1. substitutional Mg on the Ga site plus added H near the a-SiO2/a-InGaZnO4 heterointerface (interface model 2), a-InGaZnO4 side of interface 1, d = 3.9 Å: HISS (remark: one site in one model; shallow levels aren't counted) stable charge state at the VBM of amorphous InGaZnO4 2 e, stable charge state at the CBM of amorphous InGaZnO4 0.00 e